Simulation summary

compound	functional	remark	result
isolated Ag adatom on Ta(100)	transition-state theory on PBEsol with r2SCAN+rVV10's prefactor	the same calculation in r2SCAN+rVV10 missed its lab check on barriers	Γ_hop per path in the easiest direction at 25 °C 740 s⁻¹; Γ_hop per path in the easiest direction at 100 °C 57000 s⁻¹; Γ_hop per path in the easiest direction at 250 °C 8e+06 s⁻¹; Γ_hop per path in the easiest direction at 400 °C 1.2e+08 s⁻¹
single germanium adatom on the fluorine-terminated (111) surface of silicon (one fluorine atom per top-layer atom)	transition-state theory on rev-vdW-DF2 with r2SCAN+rVV10's prefactor	the same calculation in r2SCAN+rVV10 missed its lab check on barriers; the adatom is metastable, as it's lower once it enters or rearranges the surface; an idealized termination	Γ_hop per path in the easiest direction at 25 °C 3.2e+09 s⁻¹; Γ_hop per path in the easiest direction at 100 °C 1.1e+10 s⁻¹; Γ_hop per path in the easiest direction at 250 °C 4.7e+10 s⁻¹
Co adatom on pseudomorphic 2 ML Pt/Ru(0001)	transition-state theory on r2SCAN+rVV10	not checked against measurements; the adatom is metastable, as it's lower once it enters or rearranges the surface; the added element's arrangement is assumed	Γ_hop per path in the easiest direction at 25 °C 4.8e+09 s⁻¹; Γ_hop per path in the easiest direction at 100 °C 1.7e+10 s⁻¹; Γ_hop per path in the easiest direction at 250 °C 6.9e+10 s⁻¹
single platinum adatom on two pseudomorphic layers of Ag on Pt(111)	transition-state theory on PBEsol	not checked against measurements; the added element's arrangement is assumed; only a scale, as the barrier is under 3 kT	Γ_hop per path in the easiest direction at 25 °C 3.1e+11 s⁻¹; Γ_hop per path in the easiest direction at 100 °C 4.4e+11 s⁻¹; Γ_hop per path in the easiest direction at 250 °C 6.6e+11 s⁻¹; Γ_hop per path in the easiest direction at 400 °C 8.2e+11 s⁻¹
isolated Re adatom on Mo(110)	transition-state theory on RPBE with r2SCAN+rVV10's prefactor	the same calculation in r2SCAN+rVV10 missed its lab check on barriers	Γ_hop per path in the easiest direction at 25 °C 0.28 s⁻¹; Γ_hop per path in the easiest direction at 100 °C 100 s⁻¹; Γ_hop per path in the easiest direction at 250 °C 81000 s⁻¹; Γ_hop per path in the easiest direction at 400 °C 3.3e+06 s⁻¹
isolated gold adatom on the (111) surface of silver subjected to 1.5% tensile biaxial strain	transition-state theory on PBEsol with r2SCAN+rVV10's prefactor	not checked against measurements	Γ_hop per path in the easiest direction at 25 °C 3e+10 s⁻¹
a single Ge adatom on diamond(111), with one H on each top C atom	transition-state theory on r2SCAN+rVV10	this method missed its lab check on barriers; only a scale, as the barrier is under 3 kT	Γ_hop per path in the easiest direction at 25 °C 8.4e+10 s⁻¹; Γ_hop per path in the easiest direction at 100 °C 1.4e+11 s⁻¹; Γ_hop per path in the easiest direction at 250 °C 2.7e+11 s⁻¹; Γ_hop per path in the easiest direction at 400 °C 3.7e+11 s⁻¹
a single Mg adatom on Cu(110)	transition-state theory on PBEsol with r2SCAN+rVV10's prefactor	the same calculation in r2SCAN+rVV10 missed its lab check on barriers; only a scale, as the barrier is under 3 kT	Γ_hop per path in the easiest direction at 400 °C 2.6e+11 s⁻¹
adsorbed Ag monomer on ML 1T-HfS2	transition-state theory on rev-vdW-DF2 with r2SCAN+rVV10's prefactor	the same calculation in r2SCAN+rVV10 missed its lab check on barriers; only a scale, as the barrier is under 3 kT	Γ_hop per path in the easiest direction at 400 °C 9.8e+10 s⁻¹
isolated Pt adatom on Au(111)	transition-state theory on RPBE with r2SCAN+rVV10's prefactor	the same calculation in r2SCAN+rVV10 missed its lab check on barriers; only a scale, as the barrier is under 3 kT	Γ_hop per path in the easiest direction at 400 °C 2e+11 s⁻¹
isolated Pt adatom on Pd(100)	transition-state theory on PBEsol	the same calculation in r2SCAN+rVV10 missed its lab check on barriers	Γ_hop per path in the easiest direction at 25 °C 6.8e-07 s⁻¹; Γ_hop per path in the easiest direction at 100 °C 0.0036 s⁻¹; Γ_hop per path in the easiest direction at 250 °C 63 s⁻¹; Γ_hop per path in the easiest direction at 400 °C 14000 s⁻¹
isolated Ta adatom on W(211)	transition-state theory on RPBE with PBEsol's prefactor	the same calculation in r2SCAN+rVV10 missed its lab check on barriers	Γ_hop per path in the easiest direction at 25 °C 5.3 s⁻¹; Γ_hop per path in the easiest direction at 100 °C 1100 s⁻¹; Γ_hop per path in the easiest direction at 250 °C 500000 s⁻¹; Γ_hop per path in the easiest direction at 400 °C 1.5e+07 s⁻¹